The point defect Bᵢ in Ta (space group #229) (most stable site, B next to 6 Ta) was studied in r²SCAN, where its ħω_min of the three B normal modes (frozen host) equals 70 meV, its energy quantum of the second-highest of the three localised boron vibrations with the host held fixed equals 70 meV and its energy of the highest of the three local vibrational modes of B in a frozen host lattice equals 103 meV.